First-principles data

OH adsorbed on Rh(211) with an C precoverage of 7.5 nm⁻², simulation cell of 1.07 nm² in the surface plane by rev-vdW-DF2 (remark: the surface itself rearranges; the search may have missed a lower arrangement of the layer; may include a further rebuilding of the surface) -> d_min(O–Rh), adsorbate O to surface Rh 2.12 Å, O-H bond length of the adsorbed species 0.98 Å